Calculated properties

We ran RPBE on r²SCAN+rVV10 geometries on (0001)-oriented wurtzite Al0.67Sc0.33N between shorted (111)-oriented aluminum electrodes (8 cation planes thick, ordered alloy with zigzag chains of the rarer cation, fcc Al strained to fit the film, abrupt single-domain model, polarized from bottom to top, with one N vacancy in the outermost layer at the bottom interface, one per 55 Å², neutral cell) (remark: not checked against measurements; an electrode reconstructed) and found that its ΔE_vac (ref. N2, 0 K, uncorrected) is 2.62 eV.